Calculated properties

[HSE12s] GaAl3PSb3 (R3m, No. 160) (remark: doubtful): calculated smallest direct gap = 0.238 eV
[DFT-PBEsol] Al2SbAs (P-4m2), 3 + 3 superlattice: volume = 25.9 Å³ per atom
[DFT-HSE06] TiAuZn2 (Fm-3m): elastic constant C44 = 61.89 GPa, Poisson's ratio (Hill average) = 0.381, longitudinal speed of sound in a polycrystal = 4.125 km/s, transverse speed of sound in a polycrystal = 1.808 km/s, elastic Debye temperature = 244.8 K
[DFT-r2SCAN] NaBaSF (P4/nmm), +3.6% uniaxial strain along [001]: lowest optical phonon at the zone centre (negative if imaginary) = 67.58 cm⁻¹, mean electronic relative permittivity = 3.429, long-wavelength refractive index (mean over directions) = 1.852, birefringence (extraordinary less ordinary index) = -0.062
[DFT-HSE06] Mg5ZnO6 (P-3m1, No. 164): calculated band gap = 5.36 eV
[DFT-HSE06] Sc2CuGa (P4/mmm, No. 123) (remark: doubtful: it includes the strain energy of another functional's geometry): formation energy = -0.50 eV per atom
[DFT-PBEsol] NbRhCo4 (F-43m, No. 216): net magnetic moment = 0.94 μB per atom
[DFT-PBEsol] Tl2HfCl2Br4 (C2/m, No. 12): volume = 29.9 Å³ per atom
[DFT-PBEsol] tetragonal SRO (I4/mcm, No. 140), biaxially strained by +0.5% in the (110) plane (remark: without LO-TO splitting): highest zone-center phonon frequency = 657 cm⁻¹
[PET-MAD-S 1.6 (machine-learned potential)] Zn8S5Te3 (P3m1): formation energy = -0.79 eV per atom
[DFT-PBEsol] ScZr4Sn (Cmmm, No. 65): calculated band gap = 0.00 eV
[DFT-PBEsol] Sc2CuAgSe4 (Cm, No. 8), external pressure of 3 GPa: lowest optical phonon at the zone centre (negative if imaginary) = 63.34 cm⁻¹
[DFT-HSE06] FeRhCoSi (F-43m, No. 216), +2% axial strain in the [001] direction (remark: without LO-TO splitting): highest zone-center phonon frequency = 286 cm⁻¹
[PET-OMat-S (machine-learned potential)] TaNi5 (Cmmm), -2.25% biaxial strain in the (001) plane (remark: without LO-TO splitting): highest zone-center phonon frequency = 282 cm⁻¹
[N12] CdSnO3 (Cmcm): mean electron effective mass = 0.16 electron masses
[RS-DDH] zirconium disulfide (ZrS2) (P6_3mc, No. 186), -4.5% (0001) biaxial strain, out-of-plane dimension fixed: calculated smallest direct gap = 2.017 eV
[optB88-vdW] Sc2BiAsO6 (R3m, No. 160): formation energy = -2.59 eV per atom
[DFT-PBEsol] Cs2KMoBr6 (Fm-3m, No. 225): volume = 35.7 Å³ per atom
[DFT-PBEsol] AgCuCdSnSeS3 (P1, No. 1), biaxially strained by +3% in the (010) plane: energy relative to the unstrained cell = 9.200 meV/atom, mean in-plane stress, positive in tension = 2.128 GPa
[DFT-r2SCAN] Rb2NbO3F (I4mm, No. 107) (remark: doubtful: two programs disagree under PBEsol): lowest optical phonon at the zone centre (negative if imaginary) = -88.60 cm⁻¹
[DFT-r2SCAN] SrLaAg2As2 (P-3m1, No. 164): formation energy = -0.92 eV per atom
[optB88-vdW] Rb2K2Sr3CaAs4 (Fmm2): volume = 38.1 Å³ per atom
[SevenNet-0 (machine-learned potential)] CaY2Cu (P4/mmm): formation energy = -0.07 eV per atom
[MACE-MPA-0 (machine-learned potential)] Y3Pt2Zn (P4/mmm, No. 123), cell parameters taken from Y3Co2Zn (remark: without LO-TO splitting): highest zone-center phonon frequency = 176 cm⁻¹